Calculated properties

Compound & Symmetry & Method & Elastic tensor component C44 [GPa] & Poisson's ratio (Voigt–Reuss–Hill average) & Longitudinal wave velocity of the polycrystalline aggregate [km/s] & Polycrystalline transverse sound velocity [km/s] & Debye temperature from elastic constants [K] \\
\hline
TiTaMoRh & F-43m & PBEsol & 86.60 & 0.303 & 5.660 & 3.006 & 402.7 \\